## TaW₅ (C2/m)
r2SCAN+D3(BJ)+SOC results
E_f: -0.07 eV/atom

## BaRu₂SbP (I4mm)
rSCAN results
remark: doubtful: it includes the strain energy of another functional's geometry
E_f: -0.78 eV/atom

## Ni₃AgCuGa₃ (Pmm2)
PBEsol results
E_f: -0.14 eV/atom

## Hf₃Ta₂N₅ (C2/m)
PET-OMAD-S (machine-learned potential) results
E_f: -1.61 eV/atom

## Zr₃TiO (Pm-3m)
MACE-MPA-0 (machine-learned potential) results
E_f: -1.09 eV/atom

## AlSeF (C2/m)
SevenNet-0+D3(BJ) (machine-learned potential) results
E_f: -1.82 eV/atom

## TaNiGa₂ (P4/mmm)
AM05 results
E_f: -0.31 eV/atom

## ordered Hf₀.₅Zr₀.₂₅Ti₀.₂₅O₂ (P-42m)
LAK results
E_f: -3.75 eV/atom

## CoPtSi₂ (P2₁)
LAK results
remark: doubtful: it includes the strain energy of another functional's geometry
E_f: -0.19 eV/atom

## ordered In₀.₇₅Al₀.₂₅P₀.₅Sb₀.₅ (P-4m2)
r2SCAN+rVV10 results
remark: doubtful: it includes the strain energy of another functional's geometry
E_f: -0.28 eV/atom

## PbLaN (P4/nmm)
r2SCAN results
E_f: -0.87 eV/atom

## PtSnMoSe₆ (P3m1)
MS-PBEl results
remark: doubtful: it includes the strain energy of another functional's geometry
E_f: -0.26 eV/atom

## Ni2PtAl5 (Imm2)
BEEF-vdW results
E_f: -0.50 eV/atom

## Hf4Se5S3 (Pm)
rVV10 results
E_f: -1.43 eV/atom

## Al5MoRh4 (P4/mmm)
PET-OMat-S (machine-learned potential) results
E_f: -0.86 eV/atom

## Mo₃Rh₄Ni (Cmm2)
LDA results
remark: doubtful: it includes the strain energy of another functional's geometry
E_f: -0.06 eV/atom

## LuMnRuGe₂ (I-4m2)
MACE-MPA-0 (machine-learned potential) results
E_f: -0.56 eV/atom

## ScCu₃P₂ (P-3m1)
rev-vdW-DF2 results
E_f: -0.52 eV/atom

## CrSBr (C2/m)
r2SCAN+rVV10 results
E_f: -1.18 eV/atom

## Hf2VGe2 (P4/mbm)
SG4 results
E_f: -0.71 eV/atom

## MoReS₂Te₂ (P-6m2)
PET-OMat-S (machine-learned potential) results
remark: doubtful: it includes the strain energy of another functional's geometry
E_f: -0.23 eV/atom

## NaEuAg₂Cu₂Ge₄ (C222)
r2SCAN results
E_f: -0.19 eV/atom

## Ag2MgCl2Br2 (Cmmm)
vdW-DF2 results
E_f: -1.22 eV/atom

## CsAg₂OCl (P4/mmm)
MACE-MPA-0 (machine-learned potential) results
remark: doubtful: it relaxed to a cell whose proportions differ from the given one's by over 8%
E_f: -0.73 eV/atom